First-principles data

When Sc₆MgCdC₂ (space group Fm3̄m, cubic) is calculated with DFT (PBE) (remark: doubtful: it includes the strain energy of another functional's geometry), the ΔH_mix relative to Sc₃CdC (Pm3̄m) and Sc₃MgC (Pm3̄m) is 5.264 meV atom⁻¹.